At the r²SCAN+D3(BJ) level, neutral V$_{Al}$ in In$_{2}$Al$_{2}$NAs$_{3}$ [Amm2, orthorhombic] (32 atoms/cell) shows a density of states within about 0.4 eV of the Fermi level of 0.268 states/eV per atom.
At the DFT (PBEsol) level, a neutral O vacancy (1-fold site) in RuCu2O5 [C2/m] (32-atom cell) shows a density of states within about 0.4 eV of the Fermi level of 0.576 states/eV per atom.
According to r²SCAN-L, TaW2 [P63/mmc] has a density of states within about 0.4 eV of the Fermi level of 0.801 states/eV per atom.
At the SOGGA level, neutral H$_{i}$ in Nb$_{14}$RuPt [Cmmm, orthorhombic] (32 atoms/cell) shows a density of states within about 0.4 eV of the Fermi level of 0.900 states/eV per atom.
At the HSE06 hybrid DFT level, a neutral N interstitial in BaAgZn2 [R-3m] (32-atom cell) shows a density of states within about 0.4 eV of the Fermi level of 0.459 states/eV per atom.
According to DFT (PBEsol), Ga$_{3}$AlN$_{3}$As [Cm, monoclinic] (remark: doubtful: it relaxed to a cell whose proportions differ from the given one's by over 8%) has a density of states within about 0.4 eV of the Fermi level of 0.053 states/eV per atom.
According to optPBE-vdW, SrPtSi [P4/nmm, tetragonal] has a density of states within about 0.4 eV of the Fermi level of 0.613 states/eV per atom.
At the WC level, Mn8Fe3NiAs4 [P-43m] (remark: doubtful) shows a density of states within about 0.4 eV of the Fermi level of 0.820 states/eV per atom, a spin polarisation near the Fermi level of 52.84 % and a largest spin moment on one atom of 2.614 μB.
According to r²SCAN+rVV10, Cu2NiAsS4 [I-42m] has a density of states within about 0.4 eV of the Fermi level of 0.530 states/eV per atom.
According to r2SCAN meta-GGA, neutral V$_{Sn}$ (next to 2 Au, 3 Cu, 1 In and 3 Sn) in Au$_{2}$Cu$_{3}$InSn$_{6}$ [Cm, monoclinic] (36 atoms/cell) has a density of states within about 0.4 eV of the Fermi level of 0.367 states/eV per atom.
According to optB88-vdW, HfZrNi$_{2}$Ge$_{4}$ [P4mm, tetragonal] has a density of states within about 0.4 eV of the Fermi level of 0.624 states/eV per atom.
According to DFT (PBEsol), a neutral Al-on-Au antisite in Zr2AuAl3 [R-3m] (48-atom cell) has a density of states within about 0.4 eV of the Fermi level of 0.685 states/eV per atom.
At the DFT (PBEsol) level, Ca$_{2}$Cu$_{2}$AsSb [P$\bar{6}$m2, hexagonal] (remark: doubtful: the average over energy may be far from the value at the Fermi level itself, and can even change the other way) shows a density of states within about 0.4 eV of the Fermi level of 0.235 states/eV per atom.
According to DFT-LDA, YTiCu$_{3}$Pd$_{3}$ [Pm, monoclinic] has a density of states within about 0.4 eV of the Fermi level of 0.587 states/eV per atom.
According to DFT-LDA, Hf$_{2}$NbWC$_{3}$ [P$\bar{1}$, triclinic] has a density of states within about 0.4 eV of the Fermi level of 0.358 states/eV per atom.
At the r2SCAN meta-GGA level, a neutral Y vacancy (next to 7 Ga and 1 Zn) in Y3ZnGa2 [P-3m1] (36-atom cell) shows a density of states within about 0.4 eV of the Fermi level of 0.558 states/eV per atom.
According to r²SCAN+rVV10, neutral V$_{As}$ (9-fold site) in HfZrGe$_{2}$As$_{2}$ [P4mm, tetragonal] (24 atoms/cell) has a density of states within about 0.4 eV of the Fermi level of 0.357 states/eV per atom.
At the rev-vdW-DF2 level, TiWMoAl$_{9}$ [Fmm2, orthorhombic] shows a density of states within about 0.4 eV of the Fermi level of 0.363 states/eV per atom.
According to r2SCAN meta-GGA, Zr$_{Ti}$ in Ti$_{6}$Al$_{2}$N [Fm$\bar{3}$m, cubic] (1 in every 24 substituted) (remark: doubtful: the cells may differ in a second way, such as a distortion that only some of them made, so their differences needn't come from the stated change) has a density of states within about 0.4 eV of the Fermi level of 0.935 states/eV per atom.
According to DFT (PBEsol), neutral V$_{Sn}$ (next to 2 Ge and 2 Sn) in Sn$_{3}$Ge$_{7}$Si$_{2}$ [C2, monoclinic] (36 atoms/cell) has a density of states within about 0.4 eV of the Fermi level of 0.208 states/eV per atom.
According to r²SCAN+rVV10, a neutral Zr vacancy in ZrTi2NiSi4 [Pm] (32-atom cell) has a density of states within about 0.4 eV of the Fermi level of 0.528 states/eV per atom.
At the DFT (PBEsol) level, As$_{P}$ in Ni$_{5}$InP [P4/mmm, tetragonal] (1 in every 4 substituted) (remark: doubtful: the average over energy may be far from the value at the Fermi level itself, and can even change the other way) shows a density of states within about 0.4 eV of the Fermi level of 0.432 states/eV per atom.
According to DFT (PBEsol), neutral In$_{Ba}$ (site 1 of 3) in Ba$_{4}$In$_{2}$O [P2$_{1}$/m, monoclinic] (28 atoms/cell) has a density of states within about 0.4 eV of the Fermi level of 0.768 states/eV per atom.
According to HSE06 hybrid DFT, Cu$_{Rh}$ in L12 NbRh$_{3}$ (16.7% Cu-doped) has a density of states within about 0.4 eV of the Fermi level of 0.360 states/eV per atom.
According to r2SCAN meta-GGA, neutral N$_{C}$ (site 3 of 3) in Nb$_{6}$C$_{5}$N [P$\bar{3}$1m, trigonal] (36 atoms/cell) has a density of states within about 0.4 eV of the Fermi level of 0.397 states/eV per atom.
At the r2SCAN meta-GGA level, ZnCo5Al3Si6 [C2/m] (middle pair) shows a density of states within about 0.4 eV of the Fermi level of 0.225 states/eV per atom.
At the GAM level, Ti$_{3}$Rh$_{6}$FeCo$_{2}$ [C2/m, monoclinic] (remark: not the ground state; doubtful: it relaxed to a cell whose proportions differ from the given one's by over 8%) shows a density of states within about 0.4 eV of the Fermi level of 0.931 states/eV per atom, a spin polarisation near the Fermi level of -67.43 % and a largest spin moment on one atom of 3.297 μB.
At the HSE06 hybrid DFT level, WMo$_{3}$P$_{6}$SbAs [Cm, monoclinic] shows a density of states within about 0.4 eV of the Fermi level of 0.132 states/eV per atom and an energy of mixing from WMo3P6As2 and WMo3P6Sb2 in the Cm structure of 2.862 meV/atom.
According to WC, Ca2RhPd3Ge4 [P-4m2] has a density of states within about 0.4 eV of the Fermi level of 0.459 states/eV per atom.
According to DFT (PBEsol), CrCo$_{8}$ [I4/mmm, tetragonal] (remark: doubtful) has a density of states within about 0.4 eV of the Fermi level of 1.286 states/eV per atom, a spin polarisation near the Fermi level of -43.83 % and a largest spin moment on one atom of 1.660 μB.
At the r²SCAN+D3(BJ)-ATM level, VPd$_{6}$Sb [P4/mmm, tetragonal] shows a density of states within about 0.4 eV of the Fermi level of 0.669 states/eV per atom, a spin polarisation near the Fermi level of 44.06 % and a largest spin moment on one atom of 1.904 μB.
At the HSE06 hybrid DFT level, Mg$_{Sn}$ in PtCuZn$_{3}$Sn$_{2}$ [P6$_{3}$/mmc, hexagonal] (1 in every 12 substituted) shows a density of states within about 0.4 eV of the Fermi level of 0.215 states/eV per atom.